formula  space group  functional  theoretical density [g/cc]  average distance from each atom to its closest neighbor [angstrom]  cell length a [angstrom]  unit-cell parameter b [angstrom]  c lattice constant [angstrom]  ⟨d⟩ from the Ge site to its 9 NNs [angstrom]
orthorhombic ZrGe  Cmcm  r2SCAN meta-GGA  7.249  2.684  3.828  10.14  3.866  2.794